DFT results

bare Rh(111), surface Rh atom (bonded to 9 Rh, and to Se of the adsorbate; 0.1 Å above the adsorbate-free surface's top heavy atom) beside intact adsorbed H2Se, coverage 1.01 per nm²
functional: r²SCAN on r²SCAN+rVV10 geometries
remark: at best metastable, as a reacted form is lower
Bader charge on Rh in the ground state: -0.06 e
net Bader charge of the core-ionized rhodium atom, core-hole charge included: -0.15 e

Ca and Ti co-doped wurtzite AlN (16.7% and 16.7% of cation sites, respectively), (0001) film, εxx = εyy = -3%, single SQS cell (Al32Ca8Ti8N48), single ferroelectric domain
functional: PBEsol
remark: the same calculation in r2SCAN+rVV10 missed its lab check
effective piezoelectric coefficient d33,f of a clamped film along the film normal: 3.57 pm/V

gas-phase reaction AuMe3(C2Me2) → AuMe3 + butyne, C2Me2: 2-butyne, butyne: 2-butyne
functional: a collision-limit estimate on CCSD(T)//PBE0-D3(BJ)
remark: not checked against measurements
maximum possible log10 k∞ at 200 °C, k∞ in s⁻¹: 9.3
maximum possible log10 k∞ at 300 °C, k∞ in s⁻¹: 10.8
maximum possible log10 k∞ at 400 °C, k∞ in s⁻¹: 11.9

underdense amorphous InGaZnO4 of density 5.53 g/cm³, O atom (of those within 4 Å) whose 1s level changes most at an O vacancy (charge 0)
functional: LAK with a full core hole on r²SCAN geometries
remark: such values missed their lab check; a learned potential made the glass; some sites may ionize in a larger cell; some sites include a lasting rearrangement of the glass
O K-edge XANES onset energy shift with respect to the same atom in the defect-free host, 16-site average: -0.25 eV
displacement of the oxygen K-edge absorption threshold energy from the same atom's defect-free value, minimum over 16 sites: -1.03 eV
maximum signed shift among 16 sites of the O K-edge NEXAFS onset from that of the same atom in the defect-free cell: 0.61 eV
1σ spread in the O K-edge onset shift across 16 sites: 0.36 eV
O K-edge onset shift relative to the same atom without the defect, averaged over the 3 sites bonded to 2 Ga and 1 Zn: -0.19 eV
shift of the onset of the O K-edge absorption (relative to the same atom without the defect, mean over the 5 sites where it's bonded to 1 In, 1 Ga and 1 Zn): -0.18 eV

4H-SiC in P63mc, Cl-N pair (Cl_{C}–N_{i}), 4H polytype, charge 0, Cs symmetry, atom: the defect's N, with 3 Si as neighbours
functional: r²SCAN
largest wavenumber from the one-atom partial Hessian (rest of the lattice frozen): 1041 cm⁻¹
second-highest vibrational wavenumber from the single-atom partial Hessian (all other atoms frozen): 695 cm⁻¹
lowest vibrational wavenumber from the single-atom partial Hessian (all other atoms frozen): 483 cm⁻¹

a free-standing (111) film of 6 cation layers cut from polar orthorhombic (Pca21) Hf0.5Zr0.5O2, polar axis c, Hf and Zr in alternate planes, 1×2 cell, with 2 × (OH⁻ added on the positive face and H⁺ added on the negative face) per 91 Å² cell
functional: r²SCAN+rVV10
remark: not checked against measurements
surface stress along the 7.14 Å cell edge (tensile positive): 5.43 N/m
tension-positive surface stress at right angles to the cell's 7.14 Å side: 2.99 N/m
magnitude of the surface shear stress along the 7.14 Å cell edge: 0.14 N/m

Nb in Im-3m, free-standing 2.97 nm thick (111) film, 31 atomic layers, 300 K, current along [10-1], by projection on atomic spheres
functional: r²SCAN
remark: a slightly lower magnetic state may exist
G_layer/G_total (ballistic, layer 13 from the top): 3.5 %
G_layer/G_total (ballistic, layer 14 from the top): 3.7 %
G_layer/G_total (ballistic, layer 15 from the top): 3.7 %
G_layer/G_total (ballistic, layer 16 from the top): 3.7 %

boron substituting for silicon with added hydrogen close to the interface between SiO2 and Si(001), 3.7 Å on the silicon side of interface no. 1
functional: r²SCAN
remark: one site in one model; the passivant doesn't stay bonded at the defect; its depth differs with its charge; not checked against measurements
detachment energy of hydrogen as a free atom, with the charge state staying at -1: 1.24 eV

amorphous SiO2 (densified), one CH4 molecule, at the transition state in the bottleneck of one simulation cell, within a ring of 9 Si and 9 O, centered 2.17 Å from the nearest atom of the unperturbed glass, shortest contact H···O 2.05 Å
functional: r²SCAN+rVV10
remark: the glass is a bond-switching model
net molecular charge (Bader): 0.02 e
max. bond length (molecule): 1.084 Å
displacement of the most displaced atom of the amorphous host: 0.46 Å
strain energy of the glass network: 0.95 eV

hexagonal La2O3 in P-3m1, Cl interstitial (Cl_{i})
functional: r²SCAN
remark: the guest may have taken a host atom's site; this charge state isn't settled
Bader charge of the Cl atom in charge state +2: -0.76 e
Bader charge of the Cl atom in charge state 0: -0.77 e

elementary step Ru(CO)4* → Ru(CO)3* + CO* on Ru(0001) at an H precoverage of 3.9 nm⁻², 1.02 nm² surface supercell
functional: harmonic transition-state theory on RPBE//rev-vdW-DF2
remark: a ligand is bound by another atom than usual; an adsorbed state may be short-lived; the search may have missed a lower arrangement of the layer; an earlier saddle may be higher; may be too fast, as any rise to the separated fragments isn't counted
log10(k1/s⁻¹), forward step, T = 200 °C: 13.0
log10(k1/s⁻¹), forward step, T = 300 °C: 13.1
log10(k1/s⁻¹), forward step, T = 400 °C: 13.1

O vacancy with added NH near the interface of amorphous Al2O3 on amorphous InGaZn4O7, d_int = 0.1 Å (in a-Al2O3, from interface #1)
functional: HISS
remark: one site in one model; a nearby site is lower; a lower state of another sort isn't counted; a lower structure may be missing; includes a wider rearrangement of the stack; not checked against measurements
passivation energy E_pass with N2 and H2 molecules as atom reservoirs, negative for exothermic, at mid-gap EF of amorphous InGaZn4O7: 0.52 eV
passivation reaction energy ΔE (reactant NH3, product H2, negative if exothermic), EF at amorphous InGaZn4O7 midgap: 1.75 eV

Ge(110), with one H on each top Ge atom, etch step (*Ge)(*GeH)2GeF + HF(g) + HF(g) → (*Ge)(*GeH)GeF2 + *GeH2 + HF(g) (HF breaking the Ge-Ge chain bond, with a second HF as the proton's relay), 1.36 nm² cell
functional: transition-state theory on HSE06-D3(BJ)//r²SCAN+rVV10
remark: r2SCAN+rVV10 missed its lab check on barriers
log10 of the rate constant in s⁻¹ for reaction from the adsorbed state at 25 °C: -27.7
log10 of the rate constant in s⁻¹ for reaction from the adsorbed state at 250 °C: -10.5
log10 of the rate constant in s⁻¹ for reaction from the adsorbed state at 600 °C: -1.4

an extra Mg atom in amorphous GeO2, charge +2, mean over cells' lowest sites
functional: r²SCAN
remark: this method missed its lab check; a learned potential made the glass
nearest-neighbour distance from Mg: 2.01 Å

Cl-transfer step from adsorbed SiH2Cl2 to the Mo(321) surface, SiH2Cl2* → SiH2Cl* + Cl*
functional: optB88-vdW//rev-vdW-DF2
remark: the same calculation in rev-vdW-DF2 missed its lab check; it probably has a faster way to split; the saddle is mainly another motion than the bond's breaking; further bonds break past the saddle
transition-state energy relative to the adsorbed reactant: 0.10 eV
energy of the activated complex relative to the reactant in the gas phase: -0.77 eV

TlMo6Se8 in R-3, r2SCAN structure
functional: r²SCAN + Boltzmann transport with a constant mean free path
remark: this method missed its lab check; a component's sign depends on the scattering that is assumed
ordinary Hall coefficient R0 at 295 K in a weak field parallel to a (negative for electron-like carriers): 9.40 ×10⁻¹⁰ m³/C
ordinary weak-field Hall coefficient at 295 K with the field along the c axis (negative for electron-like carriers): -2.42 ×10⁻¹⁰ m³/C
ordinary Hall coefficient R0 in the weak-field limit at 295 K, averaged over directions (negative for electron-like carriers): 5.46 ×10⁻¹⁰ m³/C

the Σ27 (115)[1-10] symmetric tilt grain boundary in fcc Ir
functional: r²SCAN
largest interstitial void radius, measured to the nearest nucleus: 2.08 Å

amorphous InGaZnO_x (In/Ga/Zn molar ratio 2/1/1), In atom (neighbours O at 2.04, 2.11, 2.13 and 2.13 Å; H at 1.86 Å; nearest metal In at 3.27 Å; 1.86 Å from the defect) at interstitial H (charge 0; as H on metal; nearest metals In at 1.9 Å, Ga at 2.5 Å, In at 3.0 Å, Zn at 3.2 Å and In at 3.3 Å)
functional: r²SCAN
remark: a learned potential made the glass; the structure isn't a minimum in HSE06; this method's Ga and In couplings were 30 to 70% too small in two measured radicals; the isotropic part lacks core polarization; this form is never the stable one in HSE06
a_iso(¹¹⁵In): -559 MHz
A_min(¹¹⁵In) (hyperfine principal value of smallest magnitude): -507 MHz
¹¹⁵In A-tensor principal value (middle by absolute value): -576 MHz
A_max(¹¹⁵In) (hyperfine principal value of largest magnitude): -593 MHz

B–Na pair (neutral atoms, isolated), lowest-energy spin-unrestricted solution found
functional: scalar-relativistic r²SCAN
number of spin-up minus spin-down electrons with the atoms 0.05 Å apart: 2
number of spin-up minus spin-down electrons with the atoms 0.07 Å apart: 2
number of spin-up minus spin-down electrons with the atoms 0.1 Å apart: 2
number of spin-up minus spin-down electrons with the atoms 0.125 Å apart: 2
number of spin-up minus spin-down electrons with the atoms 0.15 Å apart: 2
number of spin-up minus spin-down electrons with the atoms 0.2 Å apart: 2

the gas-phase reaction Ta(OtBu)5 → Ta(OH)(OtBu)4 + Me2C=CH2
functional: ωB97M-V
transition-state imaginary wavenumber (magnitude): 236 cm⁻¹
C···H separation in the TS structure for the bond undergoing scission: 1.144 Å
O···C separation in the TS structure for the bond undergoing scission: 2.856 Å
forming O-H bond length in the transition state: 1.754 Å

free-standing ZrO2 slab (parent phase: monoclinic P21/c, orientation: (100), cation layers: 6), biaxially strained by -3%, no adsorbates
functional: r²SCAN+rVV10
remark: not checked against measurements
mean d(M–O_2c) at the surface: 1.98 Å
average Bader charge of 2-fold coordinated surface O: -1.23 e
mean d(M–O_4c) at the surface: 2.21 Å
average Bader charge of 4-fold coordinated surface O: -1.38 e

the aqueous cleavage of the Al-O bond of [Al(OH)3-OSi(OH)3]⁻ (a cluster model of a silicate of Al) by F⁻, 3 further explicit waters, etchant at 1 mol/L, a path on which the metal first binds the new group
functional: LC-ωPBE-D3(BJ)/SMD//B3LYP-D4
remark: this method missed its lab check; continuum solvation is poor at so high a charge; the metal has fewer neighbors than in many solids, so may react far more easily than its film; the metal may hold too few waters; ωB97M-V's barriers on metals are below measured ones; forms with a further bridge, which can be much lower, were left out
largest free energy barrier at 25 °C measured from the reactants or any preceding minimum: 58.0 kJ mol⁻¹
common logarithm of the transition-state theory (TST) rate per bond per second in 1 molar etchant at 25 °C: 2.6

decomposition of adsorbed Al(CH3)Cl2 to adsorbed AlCl2 and adsorbed CH3 on Al/Ni-terminated NiAl(110)
functional: rev-vdW-DF2
remark: this method puts whole depositions too far uphill
reaction energy for separately adsorbed reactants and products: 0.45 eV

gas-phase reaction SbMe2(SH) → SbMe2 + SH
functional: ωB97M-V//PBE0-D3(BJ)
remark: not checked against measurements
bond-breaking enthalpy at 298 K: 269.1 kJ mol⁻¹
ΔrG (298 K, 1 bar): 226 kJ mol⁻¹
ΔrG (500 K, 1 bar): 196 kJ mol⁻¹
ΔrG (700 K, 1 bar): 167 kJ mol⁻¹

unsupported (100) nanosheet comprising 6 cationic layers of antipolar Pbca-HfO2, indices referred to a 10.0 × 5.2 × 5.0 Å cell, 1 × (2 N substituting for 3 O) per 26 Å² surface cell on each side
functional: r²SCAN+rVV10
remark: not checked against measurements
layer-resolved ECoN averaged over both slab faces, cation layer 1 from the surface: 4.8
layer-resolved ECoN averaged over both slab faces, cation layer 2 from the surface: 5.8
layer-resolved ECoN averaged over both slab faces, cation layer 3 from the surface: 6.8

reactant complex of the gas-phase oxidative addition Ir(acac)(CO) + NH3 → IrH(acac)(NH2)(CO), singlet; acac: acetylacetonate
functional: PBE0-D3(BJ)//ωB97X-D3(BJ)
remark: not checked against measurements
ΔH_298 with respect to the isolated reactants: -200.3 kJ mol⁻¹

beta-Ga2O3 in C2/m, Si interstitial (Si_{i})
functional: r²SCAN
remark: this charge state isn't settled
Bader charge of the Si atom in charge state +4: 3.31 e
Bader charge of the Si atom in charge state +2: 2.54 e

Ti_Hf at the 180° domain wall on (100) in polar orthorhombic Hf0.5Zr0.5O2 (space group Pca2_1), with the tetragonal pattern reversed and the polar layers in register, cations ordered in planes that alternate along c, charge 0, defect at (0, 0, 0) of the non-polar parent's cell, one defect per 51 Å² of wall, wall moving with oxygen crossing the cation plane
functional: r²SCAN on r²SCAN+rVV10 geometries
remark: not checked against measurements
activation energy for motion of an equal area of pristine domain wall: 0.105 eV

co-substituted orthorhombic HfO2 (space group Pbcn, No. 60) with cation-site occupancies of 6.25% La and 6.25% Al and 3.12% of the O sublattice unoccupied to balance the charge, zero stress, one Hf28La2Al2O62 special quasirandom structure (SQS)
functional: r²SCAN+rVV10
O effective coordination number: 2.8
average bond length of O: 2.063 Å

non-defective In–O linkage near the a-SiO2/a-InGaZnO4 heterointerface (model 2), 0.2 Å into the amorphous SiO2 from interface 2, total charge 0, reaction: In-O + H2 → In-H + H-O
functional: HSE06
remark: one path at one site in one model; may include a change elsewhere in the stack; not checked against measurements
relative energy of the initial state (zero: separated neutral site and H2 gas molecule): 0.04 eV
relative energy of the transition state (zero: separated neutral site and H2 gas molecule): 1.27 eV
energy of the final state with respect to the neutral site plus free H2: 0.98 eV

amorphous Al2O3 surface bearing 7.2 OH groups per nm², reaction [C3H4F3S]* + MoO2Cl2 → Cl* + [C3H4F3S]MoO2Cl at a full inhibitor layer of CF3C2H4SH (bound by CF3C2H4SH + OH* → C3H4SF3* + H2O; 2.7 per nm²), 1.11 nm² slab cell, gas phase at 10 Pa
functional: transition-state theory on ωB97M-V//r²SCAN+rVV10
remark: not checked against measurements; no saddle was found; one patch of a glass that a learned potential made; the products lie above the transition state; the slab has a lower form; with estimated vibrations
log10 of the reactive sticking probability at 400 °C: 0.0

Fd-3m Ge_(1−x)P_x with x = 0.781% (3.4×10²⁰ substitutional P atoms per cm³), regularly spaced neutral dopants, constrained to the pristine r2SCAN cell, no SO coupling, CBM assigned to the L point
functional: TASK on r²SCAN geometries
remark: not checked against measurements
impurity potential seen by electrons 0.02 eV from EC at a crystal momentum transfer of 0.96 Å⁻¹ (rms matrix element × V_cell): 150 eV Å³